Formula	Symmetry	Case	Functional	Result
Mg<sub>2</sub>CdTe<sub>3</sub>	Imm2, No. 44	temperature: 300	r²SCAN+rVV10	maximum directional lattice thermal conductivity at 300 K from the Boltzmann transport equation with r2SCAN 6.13 W/(m K); Tr(κ<sub>L</sub>)/3 of the isotopically pure material at 300 K (BTE, r2SCAN functional) 5.51 W/(m K); four-phonon contribution to the total scattering rate of heat-carrying phonons at 300 K (BTE, r2SCAN) 19.0 %; phonon mean free path at 50% cumulative lattice thermal conductivity at 300 K (BTE, r2SCAN) 143.9 nm; a-axis lattice thermal conductivity at 300 K (r2SCAN, phonon BTE) 6.13 W/(m K); BTE-calculated b-direction phonon thermal conductivity κ<sub>ph</sub> at 300 K in r2SCAN 5.00 W/(m K)
chalcopyrite CdSiAs<sub>2</sub>	-	-	r²SCAN+rVV10	maximum directional lattice thermal conductivity at 300 K from the Boltzmann transport equation with r2SCAN 7.86 W/(m K)
Mg<sub>2</sub>SnGeP<sub>4</sub>	I-4, No. 82	-	r²SCAN+rVV10	maximum directional lattice thermal conductivity at 300 K from the Boltzmann transport equation with r2SCAN 18.39 W/(m K)
karrooite (MgTi<sub>2</sub>O<sub>5</sub>)	Cmcm, No. 63	-	r²SCAN	maximum directional lattice thermal conductivity at 300 K from the Boltzmann transport equation with r2SCAN 10.82 W/(m K)
CuZn2GaS4	I-42m	-	r²SCAN	maximum directional lattice thermal conductivity at 300 K from the Boltzmann transport equation with r2SCAN 16.58 W/(m K)
In<sub>2</sub>GeSe	I-42d, No. 122	-	r²SCAN	maximum directional lattice thermal conductivity at 300 K from the Boltzmann transport equation with r2SCAN 6.16 W/(m K)
BaCaMgP<sub>2</sub>	Cmc2<sub>1</sub>, No. 36	temperature: 300	r²SCAN	maximum directional lattice thermal conductivity at 300 K from the Boltzmann transport equation with r2SCAN 3.19 W/(m K); Tr(κ<sub>L</sub>)/3 of the isotopically pure material at 300 K (BTE, r2SCAN functional) 2.46 W/(m K); four-phonon contribution to the total scattering rate of heat-carrying phonons at 300 K (BTE, r2SCAN) 4.2 %; phonon mean free path at 50% cumulative lattice thermal conductivity at 300 K (BTE, r2SCAN) 27.1 nm; a-axis lattice thermal conductivity at 300 K (r2SCAN, phonon BTE) 3.19 W/(m K); BTE-calculated b-direction phonon thermal conductivity κ<sub>ph</sub> at 300 K in r2SCAN 1.66 W/(m K)
Ca<sub>2</sub>GeO<sub>4</sub>	Imma, No. 74	-	r²SCAN	maximum directional lattice thermal conductivity at 300 K from the Boltzmann transport equation with r2SCAN 9.11 W/(m K)
wurtz-stannite Cu<sub>2</sub>MgSiSe<sub>4</sub>	-	-	r²SCAN	maximum directional lattice thermal conductivity at 300 K from the Boltzmann transport equation with r2SCAN 3.71 W/(m K)
rutile-type SiO<sub>2</sub>	-	-	r²SCAN	maximum directional lattice thermal conductivity at 300 K from the Boltzmann transport equation with r2SCAN 119.61 W/(m K)
CaGeO3 wollastonite	P-1	-	r²SCAN	maximum directional lattice thermal conductivity at 300 K from the Boltzmann transport equation with r2SCAN 3.13 W/(m K)
BeSnP2	I-42d	-	r²SCAN	maximum directional lattice thermal conductivity at 300 K from the Boltzmann transport equation with r2SCAN 36.88 W/(m K)